First-principles data

* one added water molecule, intact or split into two hydroxyls, in amorphous In-Zn oxide (In:Zn = 1:3), at a site beside a void where it rests at charge 0 as two hydroxyls, with O bonded to Zn at 2.00 Å, In at 2.14 Å, Zn at 2.15 Å, and O bonded to Zn at 1.94 Å, Zn at 2.02 Å, Zn at 2.10 Å: HSE06 (relaxed in HSE06) (remark: a learned potential made the glass; not checked against measurements, and a related check on crystals missed; one site in one model; includes a lasting rearrangement of the glass) energy as two hydroxyls less that as the whole molecule -0.47 eV
* one added water molecule (whole or as two hydroxyls) in amorphous In-Ga-Zn oxide (In:Ga:Zn = 2:1:2), mean over sites beside voids: HSE06 (relaxed in HSE06) (remark: a learned potential made the glass; not checked against measurements, and a related check on crystals missed) energy as two hydroxyls less that as the whole molecule -0.27 eV